DFT results

When vacancy-mediated antimony diffusion in niobium trialuminide [I4/mmm, #139] (occupying the Al lattice site, associated with a missing Al atom) is calculated with r2SCAN meta-GGA (remark: not checked against measurements), the solute–vacancy binding energy (positive = attractive) is 0.84 eV. When vacancy-mediated zinc diffusion in vanadium aluminium carbide [P6$_3$/mmc, #194] (occupying the Al lattice site, associated with a missing Al atom) is calculated with PBEsol on r²SCAN geometries (remark: not checked against measurements), the solute–vacancy binding energy (positive = attractive) is -0.05 eV. When Mn migration by the vacancy mechanism in Mo3Al [Pm-3n] (on Mo's site, paired with a vacancy of Mo) is calculated with PBEsol on r²SCAN geometries (remark: not checked against measurements), the solute–vacancy binding energy (positive = attractive) is -0.03 eV. We ran RPBE on r²SCAN geometries on vacancy-mediated yttrium diffusion in rhodium aluminide [Pm$\bar{3}$m, #221] (occupying the Rh lattice site, associated with a missing Rh atom) (remark: not checked against measurements; may not be converged with the cell's size) and found that its solute–vacancy binding energy (positive = attractive) is 0.33 eV. When vacancy-mediated bismuth diffusion in AlSc [Pm$\bar{3}$m, #221] (from substitutional Bi on the Sc sublattice plus an Sc vacancy, the most stable pair having Bi on an Al site) is calculated with r2SCAN meta-GGA (remark: not checked against measurements; may not be converged with the cell's size; the host rearranges differently round the pair and the lone vacancy), the solute–vacancy binding energy (positive = attractive) is 0.68 eV. We ran RPBE on r²SCAN geometries on vacancy-mediated ruthenium diffusion in hafnium(IV) carbide [Fm$\bar{3}$m, #225] (occupying the Hf lattice site, associated with a missing Hf atom) (remark: not checked against measurements) and found that its solute–vacancy binding energy (positive = attractive) is 1.13 eV. When vacancy-mediated beryllium diffusion in tungsten silicide [I4/mmm, #139] (occupying the Si lattice site, associated with a missing Si atom) is calculated with RPBE on r²SCAN geometries (remark: not checked against measurements; may not be converged with the cell's size), the solute–vacancy binding energy (positive = attractive) is -0.34 eV. We ran r2SCAN meta-GGA on Fe migration by the vacancy mechanism in TiSi2 [Cmcm] (on Ti's site, paired with a vacancy of Ti, axes a < c < b) (remark: not checked against measurements) and found that its solute–vacancy binding energy (positive = attractive) is 0.08 eV. We ran r2SCAN meta-GGA on vacancy-mediated bismuth diffusion in titanium carbosilicide [P6$_3$/mmc, #194] (occupying the Si lattice site, associated with a missing Si atom) (remark: not checked against measurements) and found that its solute–vacancy binding energy (positive = attractive) is 0.11 eV. When vacancy-mediated rhenium diffusion in AlIr [Pm$\bar{3}$m, #221] (occupying the Al lattice site, associated with a missing Al atom) is calculated with r2SCAN meta-GGA (remark: not checked against measurements; the ideal crystal is unstable in this method), the solute–vacancy binding energy (positive = attractive) is 0.24 eV. When vacancy-mediated iridium diffusion in Al$_3$Ni$_2$ [P$\bar{3}$m1, #164] (occupying the Al lattice site, associated with a missing Al atom) is calculated with r2SCAN meta-GGA (remark: not checked against measurements; the host rearranges differently round the pair and the lone vacancy; in the lowest pair an atom of Ni has filled the Al vacancy and left its own site empty), the solute–vacancy binding energy (positive = attractive) is 0.35 eV. When vacancy-mediated gallium diffusion in TaTiN$_2$ [I4$_1$/amd, #141] (atomically ordered alloy, impurity substituting for nitrogen and paired with a vacant nitrogen site) is calculated with PBEsol on r²SCAN geometries (remark: not checked against measurements), the solute–vacancy binding energy (positive = attractive) is 0.77 eV. When vacancy-mediated zinc diffusion in molybdenum monocarbide [P$\bar{6}$m2, #187] (occupying the Mo lattice site, associated with a missing Mo atom) is calculated with r2SCAN meta-GGA (remark: not checked against measurements; the host rearranges differently round the pair and the lone vacancy), the solute–vacancy binding energy (positive = attractive) is 0.50 eV. When vacancy-mediated rhodium diffusion in niobium(IV) carbide [Fm$\bar{3}$m, #225] (occupying the Nb lattice site, associated with a missing Nb atom) is calculated with PBEsol on r²SCAN geometries (remark: not checked against measurements; the ideal crystal is unstable in this method), the solute–vacancy binding energy (positive = attractive) is 0.22 eV. When vacancy-mediated manganese diffusion in ruthenium monosilicide [Pm$\bar{3}$m, #221] (occupying the Ru lattice site, associated with a missing Ru atom) is calculated with PBEsol on r²SCAN geometries (remark: not checked against measurements), the solute–vacancy binding energy (positive = attractive) is -0.05 eV. When vacancy-mediated rhenium diffusion in AlOs [Pm$\bar{3}$m, #221] (from substitutional Re on the Os sublattice plus an Os vacancy, the most stable pair having Re on an Al site) is calculated with RPBE on r²SCAN geometries (remark: not checked against measurements; the host rearranges differently round the pair and the lone vacancy), the solute–vacancy binding energy (positive = attractive) is 0.05 eV.